{"compound": "aqueous cleavage of the Si-O bond of C8H24O4Si4 (SMILES C[Si]1(C)O[Si](C)(C)O[Si:1](C)(C)[O:2][Si](C)(C)O1, between its mapped atoms) by acid hydrolysis with H3O⁺", "system": "3 further explicit waters, etchant at 1 mol/L, associative path", "method": "ωB97M-V/SMD//B3LYP-D4", "remark": "this method missed its lab check; probably too high, as the hydronium must stay beside the bond", "ΔG‡ component at 25 °C from the electronic energy in vacuum [kJ/mol]": -43.7, "implicit-solvent correction to the activation free energy at 25 °C [kJ/mol]": 60.6, "vibrational zero-point term in the activation Gibbs energy at T = 25 °C [kJ/mol]": 15.6, "ΔH_therm contribution to ΔG‡(25 °C) [kJ/mol]": -4.5, "-TΔS term in the Gibbs free energy barrier at 25 °C [kJ/mol]": 67.5}
{"compound": "aqueous etch step in which HF breaks the Si-O bond of the Ti-silicate cluster Si(OH)₃-OTi(OH)₃", "system": "3 further explicit waters, etchant at 1 mol/L, associative path", "method": "ωB97M-V/SMD//B3LYP-D4", "remark": "this method missed its lab check; the metal has fewer neighbors than in many solids, so may react far more easily than its film; the metal may hold too few waters; forms with a further bridge, which can be much lower, were left out", "ΔG‡ component at 25 °C from the electronic energy in vacuum [kJ/mol]": -31.9, "implicit-solvent correction to the activation free energy at 25 °C [kJ/mol]": 8.1, "vibrational zero-point term in the activation Gibbs energy at T = 25 °C [kJ/mol]": 14.7, "ΔH_therm contribution to ΔG‡(25 °C) [kJ/mol]": -5.0, "-TΔS term in the Gibbs free energy barrier at 25 °C [kJ/mol]": 63.1}
{"compound": "the aqueous cleavage of the Si-N bond of Si(NH2)3-N(SiH3)2 (a cluster model of silicon nitride) by water (helped by HF)", "system": "3 further explicit waters, etchant at 1 mol/L, associative path", "method": "ωB97M-V/SMD//B3LYP-D4", "remark": "this method missed its lab check; probably overstates the barrier, as another protonated group would leave first; ωB97M-V's Si-N barriers are far below those from measured etch rates", "ΔG‡ component at 25 °C from the electronic energy in vacuum [kJ/mol]": 82.8, "implicit-solvent correction to the activation free energy at 25 °C [kJ/mol]": 4.6, "vibrational zero-point term in the activation Gibbs energy at T = 25 °C [kJ/mol]": -6.9, "ΔH_therm contribution to ΔG‡(25 °C) [kJ/mol]": -6.6, "-TΔS term in the Gibbs free energy barrier at 25 °C [kJ/mol]": 17.9}
{"compound": "wet-etch step in which HF in water breaks the Si-Ge bond of the SiGe cluster model Si(GeH₃)F₂-GeH₃", "system": "3 further explicit waters, etchant at 1 mol/L, associative path", "method": "ωB97M-V/SMD//B3LYP-D4", "remark": "this method missed its lab check; ωB97M-V's barriers for Ge and SiGe are far above those from measured etch rates", "ΔG‡ component at 25 °C from the electronic energy in vacuum [kJ/mol]": 71.5, "implicit-solvent correction to the activation free energy at 25 °C [kJ/mol]": -59.9, "vibrational zero-point term in the activation Gibbs energy at T = 25 °C [kJ/mol]": 1.5, "ΔH_therm contribution to ΔG‡(25 °C) [kJ/mol]": 1.2, "-TΔS term in the Gibbs free energy barrier at 25 °C [kJ/mol]": 47.8}
{"compound": "aqueous cleavage of the Si-O bond of Si(OSi(OH)3)2(OH)-OSi(OH)3 (a cluster model of SiO2) by water", "system": "3 further explicit waters, in pure water, associative path", "method": "ωB97M-V/SMD//B3LYP-D4", "remark": "this method missed its lab check", "ΔG‡ component at 25 °C from the electronic energy in vacuum [kJ/mol]": 15.8, "implicit-solvent correction to the activation free energy at 25 °C [kJ/mol]": -1.9, "vibrational zero-point term in the activation Gibbs energy at T = 25 °C [kJ/mol]": 8.9, "ΔH_therm contribution to ΔG‡(25 °C) [kJ/mol]": -6.9, "-TΔS term in the Gibbs free energy barrier at 25 °C [kJ/mol]": 63.9}
{"compound": "the aqueous cleavage of the Si-O bond of Si(OH)2F-OSi(OH)3 (a cluster model of SiO2) by OH⁻", "system": "6 further explicit waters, etchant at 1 mol/L, associative path", "method": "ωB97M-V/SMD//B3LYP-D4", "remark": "this method missed its lab check", "ΔG‡ component at 25 °C from the electronic energy in vacuum [kJ/mol]": 66.8, "implicit-solvent correction to the activation free energy at 25 °C [kJ/mol]": -13.5, "vibrational zero-point term in the activation Gibbs energy at T = 25 °C [kJ/mol]": -7.7, "ΔH_therm contribution to ΔG‡(25 °C) [kJ/mol]": 1.0, "-TΔS term in the Gibbs free energy barrier at 25 °C [kJ/mol]": -3.0}
{"compound": "aqueous cleavage of the Si-N bond of SiF-NH at a corner of the cage Si4(NH)6, whose other corners bear H (a cluster model of silicon nitride) by water", "system": "3 further explicit waters, in pure water, associative path", "method": "ωB97M-V/SMD//B3LYP-D4", "remark": "this method missed its lab check; ωB97M-V's Si-N barriers are far below those from measured etch rates", "ΔG‡ component at 25 °C from the electronic energy in vacuum [kJ/mol]": 64.5, "implicit-solvent correction to the activation free energy at 25 °C [kJ/mol]": -35.9, "vibrational zero-point term in the activation Gibbs energy at T = 25 °C [kJ/mol]": 0.6, "ΔH_therm contribution to ΔG‡(25 °C) [kJ/mol]": -2.2, "-TΔS term in the Gibbs free energy barrier at 25 °C [kJ/mol]": 49.6}
{"compound": "the aqueous cleavage of the Zn-O bond of Zn(OH)(H2O)2-OIn(OH)2(H2O) (a cluster model of an oxide of In, Ga, Zn or Sn, such as IGZO or ITO) by F⁻", "system": "3 further explicit waters, etchant at 1 mol/L, a path on which the metal first binds the new group", "method": "ωB97M-V/SMD//B3LYP-D4", "remark": "this method missed its lab check; the metal has fewer neighbors than in many solids, so may react far more easily than its film; the metal may hold too few waters; ωB97M-V's barriers on metals are below measured ones; forms with a further bridge, which can be much lower, were left out", "ΔG‡ component at 25 °C from the electronic energy in vacuum [kJ/mol]": 72.6, "implicit-solvent correction to the activation free energy at 25 °C [kJ/mol]": -32.4, "vibrational zero-point term in the activation Gibbs energy at T = 25 °C [kJ/mol]": -2.2, "ΔH_therm contribution to ΔG‡(25 °C) [kJ/mol]": 0.2, "-TΔS term in the Gibbs free energy barrier at 25 °C [kJ/mol]": -3.6}
{"compound": "aqueous reaction SiF₃-NH₂ + HF₂⁻ (Si–N scission, SiN_x cluster model)", "system": "3 further explicit waters, etchant at 1 mol/L, associative path", "method": "ωB97M-V/SMD//B3LYP-D4", "remark": "this method missed its lab check; another path, with a much lower barrier, may be taken instead; ωB97M-V's Si-N barriers are far below those from measured etch rates", "ΔG‡ component at 25 °C from the electronic energy in vacuum [kJ/mol]": 29.4, "implicit-solvent correction to the activation free energy at 25 °C [kJ/mol]": 33.3, "vibrational zero-point term in the activation Gibbs energy at T = 25 °C [kJ/mol]": -10.4, "ΔH_therm contribution to ΔG‡(25 °C) [kJ/mol]": 3.2, "-TΔS term in the Gibbs free energy barrier at 25 °C [kJ/mol]": -8.2}
{"compound": "Si nitride Si-N bond cleavage by F⁻ (Si(NH₂)₃-NHSiF₃ cluster, water as solvent)", "system": "3 further explicit waters, etchant at 1 mol/L, associative path", "method": "ωB97M-V/SMD//B3LYP-D4", "remark": "this method missed its lab check; ωB97M-V's Si-N barriers are far below those from measured etch rates", "ΔG‡ component at 25 °C from the electronic energy in vacuum [kJ/mol]": -54.6, "implicit-solvent correction to the activation free energy at 25 °C [kJ/mol]": 66.6, "vibrational zero-point term in the activation Gibbs energy at T = 25 °C [kJ/mol]": 9.5, "ΔH_therm contribution to ΔG‡(25 °C) [kJ/mol]": -3.4, "-TΔS term in the Gibbs free energy barrier at 25 °C [kJ/mol]": 60.9}
{"compound": "Ti-N scission by HCl at an oxidized Ti nitride surface (aqueous, cluster model Ti(OH)₃-NHTi(OH)₃)", "system": "3 further explicit waters, etchant at 1 mol/L, its parts already together, a path on which the metal first binds the new group", "method": "ωB97M-V/SMD//B3LYP-D4", "remark": "this method missed its lab check; the metal has fewer neighbors than in many solids, so may react far more easily than its film; the metal may hold too few waters; ωB97M-V's barriers on metals are below measured ones; forms with a further bridge, which can be much lower, were left out", "ΔG‡ component at 25 °C from the electronic energy in vacuum [kJ/mol]": -16.4, "implicit-solvent correction to the activation free energy at 25 °C [kJ/mol]": 43.9, "vibrational zero-point term in the activation Gibbs energy at T = 25 °C [kJ/mol]": -13.1, "ΔH_therm contribution to ΔG‡(25 °C) [kJ/mol]": -0.6, "-TΔS term in the Gibbs free energy barrier at 25 °C [kJ/mol]": 2.9}
{"compound": "aqueous oxidation of the Si-Si bond of SiH(OH)-SiH2 in the ring SiH(OH)(SiH2)3 (a cluster model of amorphous silicon) by peracetic acid", "system": "3 further explicit waters, etchant at 1 mol/L, multistep oxidation", "method": "ωB97M-V/SMD//B3LYP-D4", "remark": "this method missed its lab check", "ΔG‡ component at 25 °C from the electronic energy in vacuum [kJ/mol]": 6.4, "implicit-solvent correction to the activation free energy at 25 °C [kJ/mol]": 2.1, "vibrational zero-point term in the activation Gibbs energy at T = 25 °C [kJ/mol]": 5.4, "ΔH_therm contribution to ΔG‡(25 °C) [kJ/mol]": -3.2, "-TΔS term in the Gibbs free energy barrier at 25 °C [kJ/mol]": 61.4}
{"compound": "the aqueous cleavage of the Si-N bond of Si(NH2)2F-NHSiH3 (a cluster model of silicon nitride) by HF with H3O⁺", "system": "3 further explicit waters, etchant at 1 mol/L, its parts already together, associative path", "method": "ωB97M-V/SMD//B3LYP-D4", "remark": "this method missed its lab check; probably overstates the barrier, as another protonated group would leave first; ωB97M-V's Si-N barriers are far below those from measured etch rates", "ΔG‡ component at 25 °C from the electronic energy in vacuum [kJ/mol]": 31.1, "implicit-solvent correction to the activation free energy at 25 °C [kJ/mol]": 9.9, "vibrational zero-point term in the activation Gibbs energy at T = 25 °C [kJ/mol]": -9.7, "ΔH_therm contribution to ΔG‡(25 °C) [kJ/mol]": 3.0, "-TΔS term in the Gibbs free energy barrier at 25 °C [kJ/mol]": -7.6}
{"compound": "reaction in which the HF₂⁻ anion, accompanied by the NH₄⁺ cation, splits the Si–O bond of Si(CH₃)₃–OSiH₃ (a cluster model of a low-permittivity organosilicate) in water", "system": "3 further explicit waters, etchant at 1 mol/L, its parts already together, direct path with no adduct", "method": "ωB97M-V/SMD//B3LYP-D4", "remark": "this method missed its lab check", "ΔG‡ component at 25 °C from the electronic energy in vacuum [kJ/mol]": 62.9, "implicit-solvent correction to the activation free energy at 25 °C [kJ/mol]": -38.1, "vibrational zero-point term in the activation Gibbs energy at T = 25 °C [kJ/mol]": 1.1, "ΔH_therm contribution to ΔG‡(25 °C) [kJ/mol]": 4.2, "-TΔS term in the Gibbs free energy barrier at 25 °C [kJ/mol]": 43.4}
{"compound": "breaking of the Ge-H bond by aqueous HF₂⁻ in germanium modeled as the cluster Ge(GeH₃)₃-H", "system": "3 further explicit waters, etchant at 1 mol/L, direct path with no adduct", "method": "ωB97M-V/SMD//B3LYP-D4", "remark": "this method missed its lab check; ωB97M-V's barriers for Ge and SiGe are far above those from measured etch rates", "ΔG‡ component at 25 °C from the electronic energy in vacuum [kJ/mol]": 42.5, "implicit-solvent correction to the activation free energy at 25 °C [kJ/mol]": 39.9, "vibrational zero-point term in the activation Gibbs energy at T = 25 °C [kJ/mol]": -0.8, "ΔH_therm contribution to ΔG‡(25 °C) [kJ/mol]": 3.1, "-TΔS term in the Gibbs free energy barrier at 25 °C [kJ/mol]": 50.4}
{"compound": "aqueous cleavage of the Sn-O bond of Sn(CH3)(OH)2-OSn(OH)2CH3 (a cluster model of a tin-oxo resist) by H2PO4⁻", "system": "3 further explicit waters, etchant at 1 mol/L, a path on which the metal first binds the new group", "method": "ωB97M-V/SMD//B3LYP-D4", "remark": "this method missed its lab check; the metal has fewer neighbors than in many solids, so may react far more easily than its film; the metal may hold too few waters; ωB97M-V's barriers on metals are below measured ones; forms with a further bridge, which can be much lower, were left out", "ΔG‡ component at 25 °C from the electronic energy in vacuum [kJ/mol]": -26.5, "implicit-solvent correction to the activation free energy at 25 °C [kJ/mol]": 70.8, "vibrational zero-point term in the activation Gibbs energy at T = 25 °C [kJ/mol]": -3.4, "ΔH_therm contribution to ΔG‡(25 °C) [kJ/mol]": 0.4, "-TΔS term in the Gibbs free energy barrier at 25 °C [kJ/mol]": -2.6}